DFT results

compound; symmetry; system; experiment; method; remark; result
LuHfNb3W3O20; Cmm2; -; -; r²SCAN+rVV10; -; net magnetization 0.00 μ_B/atom
NiPd3 intermetallic; I4/mmm; -; -; DFT-r2SCAN; -; "site magnetic moment (max.) 1.11 μ_B; spontaneous magnetization 0.40 T; unsigned degree of spin polarisation at E_F 75 %; energy by which FM order is favored over the best competing order 35 meV per magnetic atom"
scandium selenide Sc5Se4; R-3m; (10-10) surface plane; -; DFT-PBEsol; -; surface energy 0.92 J/m²
Ti; R-3m; (01-15) surface plane; Ti (P63/mmc): mean surface energy 1.7 J/m²; r²SCAN+D4; -; surface energy 2.15 J/m²
magnesium manganese nitride MgMn3N; Pm-3m; -; -; DFT-r2SCAN; the magnetic order is undecided; net magnetization 0.00 μ_B/atom
cesium silver telluride Cs4Ag2Te3; Pm; -; -; DFT-HSE06; -; calculated band gap E_g 1.05 eV
HfTaAu intermetallic; P4/nmm; -; -; DFT-r2SCAN; -; net magnetization 0.00 μ_B/atom
YCuZn4 intermetallic; P-6m2; (10-11) surface plane; -; DFT-PBEsol; -; surface energy 1.54 J/m²